Calculated properties

gas-phase dissociation InCl(NMe2) → InCl + NMe2 by B2GP-PLYP-D3(BJ)//ωB97X-D3(BJ) (remark: not checked against measurements) -> 0 K bond dissociation energy 0.53 eV
Si(CH3)2* dissociation into SiCH3* and CH3* on Ru(0001) by rev-vdW-DF2 (remark: not checked against measurements) -> ΔE of reaction with adsorbates at infinite separation -0.56 eV
crystalline ZrF4 (space group C2/c), etch reaction ZrF4(s) + CF3COOH(g) → ZrF3(CF3COO)(g) + HF(g) by HSE06-D3(BJ)//r²SCAN+rVV10 (remark: only r2SCAN+rVV10 has a lab check's verdict) -> overall reaction energy, normalised to the number of atoms removed 2.57 eV
the reaction SiHF* → SiH* + F* on Si-terminated tetragonal WSi2(112) by optB88-vdW//rev-vdW-DF2 (remark: the same calculation in rev-vdW-DF2 missed its lab check; the surface itself rearranges) -> barrier height from the adsorbed reactant to the transition state 0.67 eV
melt-quenched amorphous InGaZnO4 (quench rate 270 K/ps), O atom (bonded to 2 Ga and 2 Zn at 1.85 to 2.08 Å), quenched sample no. 8, free of defects by LAK on r²SCAN geometries (remark: such values missed their lab check; a learned potential made the glass) -> electric quadrupole coupling constant C_Q of the O-17 nucleus -2.80 MHz
V_O near the a-HfO2/a-InGaZn4O7 interface, 5.1 Å from interface 2 in a-InGaZn4O7, coordinated by 2 Ga and 2 Zn by HSE06 (remark: one site in one model; the defect moves or rebonds away from this site) -> net spin moment, q = +2 0.00 μ_B, shortest interatomic distance across the vacant site, Ga-Zn, for charge state q = +2 2.98 Å
an isolated pair of neutral Sn and Xe atoms, lowest electronic state found, relative to the separate atoms by scalar-relativistic Hartree-Fock (remark: not checked against measurements) -> E_int at R = 0.8 Å 790.4 eV, E_int at R = 0.9 Å 506.5 eV, E_int at R = 1 Å 325.1 eV, E_int at R = 1.1 Å 213.0 eV, E_int at R = 1.2 Å 143.4 eV, E_int at R = 1.3 Å 99.12 eV
O2 on Se's site in free-standing monolayer 1T-ZrSe2 by dielectric-dependent range-separated hybrid r²SCAN (remark: the same atoms are lower as another defect; such values missed their lab check) -> (2−/0) level relative to the valence band maximum 0.95 eV, (2−/0) level's depth below the conduction band minimum 0.87 eV, CTL (0/-2) w.r.t. vacuum -5.55 eV